Simulation summary

PBE predicts that ordered Zr0.5Ti0.5Si (space group Pmn21, no. 31) has a longest distance from Zr to its first shell of neighbours of 2.949 Å.
r2SCAN gives PbZrO3 (space group Amm2, no. 38) (-1.6% equibiaxial strain in (010)) a longest distance from Zr to its first shell of neighbours of 2.213 Å and a strain normal to the (010) plane of 1.247 %.
PBE predicts that ordered Zr0.75Ti0.25N (space group Pmmm, no. 47) (+1.6% equibiaxial strain in (010)) has a longest distance from Zr to its first shell of neighbours of 2.337 Å and a strain normal to the (010) plane of -0.760 %.
r2SCAN gives Hf2ZrRuN4 (space group Pmmm, no. 47) (-1.6% equibiaxial strain in (001)) a longest distance from Zr to its first shell of neighbours of 2.246 Å and a strain normal to the (001) plane of 1.299 %.
PBEsol predicts that CaCu2ZrS4 (space group Pc, no. 7) (+2.4% equibiaxial strain in (100)) has a longest distance from Zr to its first shell of neighbours of 2.958 Å and a strain normal to the (100) plane of -2.287 %.
PBE predicts that ordered Zr0.5Hf0.5N (space group Pmmn, no. 59) (-0.75% uniaxial deformation along [010]) has a longest distance from Zr to its first shell of neighbours of 2.307 Å and a mean transverse strain of 0.141 %.
r2SCAN gives ordered Co2Hf0.5Zr0.5Si2 (space group C2/m, no. 12) (+1% equibiaxial strain in (010)) a longest distance from Zr to its first shell of neighbours of 3.075 Å and a strain normal to the (010) plane of -0.738 %.
PBE predicts that ZrTi2Si2Ge (space group Cmmm) (at 5 GPa) has a longest distance from Zr to its first shell of neighbours of 3.000 Å and a change in volume of -4.238 %.
PBE+D3(BJ) predicts that ordered Hf0.75Zr0.25S1.75Se0.25 (space group Cm, no. 8) (+2.4% uniaxial deformation along [010]) has a longest distance from Zr to its first shell of neighbours of 2.694 Å and a mean transverse strain of -0.432 %.
r2SCAN gives ZrAs2 (space group Pnma, no. 62) a longest distance from Zr to its first shell of neighbours of 2.977 Å.
PBEsol gives baddeleyite (ZrO2) (+1.5% equibiaxial strain in (001)) a longest distance from Zr to its first shell of neighbours of 2.279 Å and a strain normal to the (001) plane of -1.352 %.
PBEsol predicts that Pb3ZrTi2O9 (space group Cm, no. 8) (-0.5% equibiaxial strain in (001)) has a longest distance from Zr to its first shell of neighbours of 2.286 Å and a strain normal to the (001) plane of 0.292 %.
PBEsol predicts that ZrPt3Si3Ge (space group Pm) (+1% biaxial strain in the (001) plane) has a longest distance from Zr to its first shell of neighbours of 3.361 Å and a strain normal to the (001) plane of -1.332 %.
PBE predicts that Hf4Zr2NbN7 (space group C2/m, no. 12) (+3% uniaxial deformation along [001]) has a longest distance from Zr to its first shell of neighbours of 2.366 Å and a mean transverse strain of -0.902 %.
r2SCAN gives ordered Hf2.5Zr2.5Pt3 (space group Amm2, no. 38) (+1% equibiaxial strain in (001)) a longest distance from Zr to its first shell of neighbours of 3.459 Å and a strain normal to the (001) plane of -0.913 %.
PBE predicts that ordered Hf0.25Zr0.75S2 (space group P1, no. 1) (-0.8% uniaxial deformation along [100]) has a longest distance from Zr to its first shell of neighbours of 2.721 Å and a mean transverse strain of 0.168 %.
PBEsol predicts that ordered PbZr0.5Ti0.5O3 (space group Pmm2, no. 25) has a longest distance from Zr to its first shell of neighbours of 2.311 Å.
PBE predicts that ordered Hf0.5Zr0.25Ti0.25N (space group Cm, no. 8) (+0.8% equibiaxial strain in (001)) has a longest distance from Zr to its first shell of neighbours of 2.323 Å and a strain normal to the (001) plane of -0.526 %.
PBE gives CuZr (space group Cm, no. 8) (+2% equibiaxial strain in (100)) a longest distance from Zr to its first shell of neighbours of 3.473 Å.
PBEsol predicts that Sr2ZrTiO6 (space group Amm2) has a longest distance from Zr to its first shell of neighbours of 2.085 Å.
PBE predicts that BaZrFe4P4 (space group C2/m, no. 12) (+1.6% equibiaxial strain in (100)) has a longest distance from Zr to its first shell of neighbours of 3.111 Å and a strain normal to the (100) plane of -2.297 %.
PBEsol predicts that ordered Hf0.25Zr0.25Ti0.5N (space group Pmmm, no. 47) (+1.6% equibiaxial strain in (010)) has a longest distance from Zr to its first shell of neighbours of 2.254 Å and a strain normal to the (010) plane of -0.700 %.
r2SCAN predicts that Pb4Zr2Sb2O13 (space group Imm2, no. 44) (pressurized to 3 GPa) has a longest distance from Zr to its first shell of neighbours of 2.103 Å and a change in volume of -2.022 %.
PBEsol gives ordered Zr0.25Ti0.75Si0.75Ge0.25 (space group Pm, no. 6) (-3% equibiaxial strain in (001)) a longest distance from Zr to its first shell of neighbours of 2.917 Å and a strain normal to the (001) plane of 3.045 %.
PBEsol gives NaLaZr2O6 (space group Imm2, no. 44) (+1% uniaxial deformation along [010]) a longest distance from Zr to its first shell of neighbours of 2.146 Å and a mean transverse strain of -0.203 %.
r2SCAN predicts that ordered Hf0.5Zr0.5TiMoN3 (space group Pm, no. 6) (+1% equibiaxial strain in (001)) has a longest distance from Zr to its first shell of neighbours of 2.260 Å and a strain normal to the (001) plane of -0.855 %.
r2SCAN predicts that ZrNb2N3 (space group Immm, no. 71) (+1% equibiaxial strain in (001)) has a longest distance from Zr to its first shell of neighbours of 2.242 Å and a strain normal to the (001) plane of -0.948 %.
PBE gives KBiZr2O6 (space group Pmm2, no. 25) (+2.4% uniaxial deformation along [010]) a longest distance from Zr to its first shell of neighbours of 2.277 Å and a mean transverse strain of -0.734 %.
r2SCAN gives ZrGeO4 (space group Pmn21, no. 31) (+3% equibiaxial strain in (100)) a longest distance from Zr to its first shell of neighbours of 2.207 Å and a strain normal to the (100) plane of -1.952 %.
PBEsol gives ordered Hf0.75Zr0.25O2 (space group Pmm2, no. 25) a longest distance from Zr to its first shell of neighbours of 2.070 Å.
r2SCAN gives ordered SrZr0.25Ti0.75O3 (space group Pmmm, no. 47) (-0.5% equibiaxial strain in (010)) a longest distance from Zr to its first shell of neighbours of 2.073 Å and a strain normal to the (010) plane of 0.324 %.
r2SCAN gives ZrTi3N4 (space group Cmmm) (+1% uniaxial strain along [100]) a longest distance from Zr to its first shell of neighbours of 2.248 Å and a mean transverse strain of -0.235 %.